vdW-DF-cx run on Mo1 S2 Te6 W3 (space group Pm), under 2 GPa finished: N(E) within ~0.4 eV of EF = 0.309 states/eV per atom